DFT results

Crystal & Space group & Case & Functional & Remark & Result \\
\hline
Si-for-Cu substitution at the (211) twin boundary in θ-CuAl$_2$ & - & 0.74 nm² per solute atom & GGA-PBEsol & not checked against measurements & lowest segregation energy, referenced to a substitutional site in bulk CuAl$_2$ (negative values favour segregation) -0.18 eV \\
neutral O atom interacting with a neutral Ni atom in vacuum & - & energetically most favorable electronic state identified & scalar-relativistic r2SCAN & - & energy of the highest occupied orbital at an internuclear distance of 0.4 Å -6.07 eV; energy of the highest occupied orbital at an internuclear distance of 0.45 Å -5.71 eV; energy of the highest occupied orbital at an internuclear distance of 0.5 Å -5.49 eV; energy of the highest occupied orbital at an internuclear distance of 0.6 Å -5.15 eV; energy of the highest occupied orbital at an internuclear distance of 0.7 Å -4.56 eV; energy of the highest occupied orbital at an internuclear distance of 0.8 Å -4.41 eV \\
gas-phase reaction Al(N(CH3)2)2(acac) → Al(N(CH3)2)(CH3N)(acac) + CH3 & - & acac: acetylacetonate & ωB97M-V//PBE0-D3(BJ) & not checked against measurements & Δ$_r$H(298 K) 363.6 kJ mol⁻¹ \\
the reaction SiHI* → SiI* + H* on Si-terminated ZrSi2(021) (axes c < a < b) & - & - & harmonic transition-state theory on rev-vdW-DF2 & this method missed its lab check on barriers & log10 k$_f$(200 °C) in s⁻¹ 10.7; log10 k$_f$(300 °C) in s⁻¹ 11.1; log10 k$_f$(400 °C) in s⁻¹ 11.4; common logarithm of the rate constant of the back reaction in s⁻¹ per site, at 300 °C and unit coverages 5.6 \\
the aqueous cleavage of the P-O bond of [PH(O)2-OCH2CH3]⁻ by OH⁻ & - & 3 further explicit waters, etchant at 1 mol/L, associative path & PBE0-D3(BJ)/SMD//B3LYP-D4 & this method missed its lab check; continuum solvation is poor at so high a charge & effective activation Gibbs energy at 25 °C (maximum rise above the lowest preceding minimum, reactants included) 121.4 kJ mol⁻¹; log10 k (Eyring, per bond, k in s⁻¹, 25 °C, 1 M etchant) -8.5 \\
amorphous In-Ga-Zn-O (In:Ga:Zn = 5:1:3) & - & O atom (bonded to 1 In and 3 Zn at 1.94 to 2.23 Å), pristine structure from quench run 2 & r2SCAN with semicore states & such values missed their lab check; a learned potential made the glass & electric quadrupole coupling constant C_Q of the O-17 nucleus 3.46 MHz \\
β-Si$_3$N$_4$(0001) with NH$_2$ and NH coverages of 6.0 and 6.0 nm⁻² & - & band of the scissor of NH2 bonded to two Si (one mode per cell) at the reacting site after the step N-MoF5* + NH3 → N-MoF4(NH2)* + HF (earlier: MoF6 binds at N-H and loses F as HF; one surface proton had also moved), supercell cross-section 1.5 nm² & GGA-PBEsol & not checked against measurements; the product may have lower forms; rough, from few k-points & in-plane IR intensity per cell (x + y) 120 km/mol \\
4H-SiC & P63mc & Mg on C's site, 4H polytype, quasi-cubic (k) C site, neutral, Mg relaxed off the site, like an interstitial beside a vacancy, 1e20 defects/cm³, 300 K, relaxation-time approximation & HSE06 (partly with r2SCAN force constants) + T-matrix and Boltzmann transport & the same calculation in r2SCAN missed its lab check; from a small supercell, whose images affect the defect strongly & frequency below which phonons contribute 50% of κ$_L$ 2.4 THz; phonon mean free path Λ corresponding to a normalized cumulative thermal conductivity of 50% 2900 nm \\